First-principles data

compound	symmetry	system	method	remark	⁶⁷Zn isotropic hyperfine interaction A_iso [MHz]	axial component (A∥ − A_iso)/2 of the ⁶⁷Zn hyperfine tensor [MHz]
wurtzite ZnO	P63mc	N on O's site next to interstitial Zn, charge +2, spin 1/2, about C1 symmetry, nucleus: Zn with 4 O at 1.92 to 2.26 Å, 1 N at 2.11 Å and 5 Zn at 2.48 to 2.65 Å, part of the defect, 2.11 Å from the atom with the most spin	r2SCAN on HSE06 geometries	the isotropic part lacks core polarization	-18.7	-0.96